DFT results

Crystal & Method & Remark & E$_{b}$ at the lowest-energy site, relative to the free atom (positive = bound) [eV] & ΔE$_{TS}$ for atom permeation, referenced to the gas-phase atom [eV] & E$_{f}$ at the lowest-energy site (μ_K = bulk K) [eV] & Energy change on moving one K atom from the bulk to the transition state for crossing the sheet [eV] & Energy of the most strongly bound site measured from the adatom state on the pristine sheet [eV] & Energy difference between the penetration transition state and an adatom on the pristine sheet, positive if the transition state is higher [eV] \\
\hline
one K atom on free-standing monolayer 1T-PtS2 with one S vacancy in the upper face & r2SCAN+rVV10 & this method missed its lab check & 3.16 & 2.09 & -2.24 & 3.01 & -0.91 & 4.34 \\